Q: What does r2SCAN give for a (102) slab of VMn2Co3Ge3 (space group Amm2, orthorhombic)?
A: The surface energy is 1.6 J/m2.

Task: estimate the r2SCAN+rVV10 result for rock-salt neodymium monotelluride.
Answer: density 7.12 g/cm³, energy above competing phases -63 meV/atom and states at Fermi level 0.55 per eV per atom
In the lab, it shows a density of 7.4 g/cm³ (cubic, theoretical density).

Task: estimate the r2SCAN result for Ti4VC5 (space group C2/m, monoclinic).
Answer: formation energy -0.9 eV/atom

Q: What does the RPA on the rivals' mixture (on r2SCAN's orbitals) give for NaGaSb4 (space group F222, orthorhombic)?
A: The energy above the rivals' mixture by the RPA is 72 meV per atom.

Q: What does r2SCAN give for ordered Cd0.5Zn0.5Se (space group P3m1, trigonal)?
A: The net magnetic moment is 0.0 μB/atom.

Task: estimate the r2SCAN, for one domain at 0 K result for Zn(OH)2·H2O (space group P31c).
Answer: size of the longitudinal piezoelectric coefficient d along c 10.3 pC/N

Task: estimate the r2SCAN+rVV10 result for CaCdSe2 (space group R-3m, rhombohedral).
Answer: formation energy -1.5 eV/atom

Task: estimate the r2SCAN result for Mn2Al3Ge (space group P21).
Answer: largest atomic moment 2.92 μB, magnetisation 0.00 T, size of the spin polarisation at Fermi level 0.00 % and lead of parallel spins over the best other order -106.4 meV per magnetic atom

Task: estimate the r2SCAN+rVV10 result for a (11-22) slab of Pb4Bi3 (space group P6_3/m, hexagonal) (remark: perhaps lowered by a distortion).
Answer: surface energy 0.5 J/m2

Task: estimate the HSE06 result for LuPtP (space group F-43m, cubic) (remark: without spin-orbit coupling).
Answer: calculated band gap 0.0 eV

Task: estimate the r2SCAN result for a (100) slab of AgGeAsSe3 (space group Cc, monoclinic).
Answer: surface energy 0.3 J/m2

Task: estimate the r2SCAN result for Ba2WO4 (space group I4/mmm, tetragonal).
Answer: density 7.90 g/cm³, energy above competing phases 142 meV/atom, cohesive energy 6.00 eV/atom and states at Fermi level 0.19 per eV per atom

Q: What does HSE06+D3 give for CuC2H6SeCl (space group P2_1/c, monoclinic)?
A: The calculated band gap is 4.2 eV.

Task: estimate the HSE06 result for HgAsP (space group Pna2_1, orthorhombic).
Answer: calculated least direct gap 1.28 eV

Q: What does PBEsol give for Tc2OsC (space group P-6m2, hexagonal)?
A: The bulk modulus is 390 GPa.

Task: estimate the r2SCAN result for the (010) surface of BaSrW2O2N4 (space group Pc).
Answer: ionization energy 5.7 eV